First-principles data

| formula | space group | functional | computed bandgap energy [eV] |
|---|---|---|---|
| calcium tungsten oxide (CaW$_{2}$O$_{6}$) | Pmn2$_{1}$ | r2SCAN meta-GGA | 0.00 |
| BaPbTeO$_{6}$ | P312 | r2SCAN meta-GGA | 2.37 |
| LiZrPd2 | P4/mmm | r2SCAN meta-GGA | 0.00 |
| strontium beryllium phosphide (SrBe$_{3}$P$_{3}$) | Pm$\bar{3}$n | DFT (PBEsol) | 0.00 |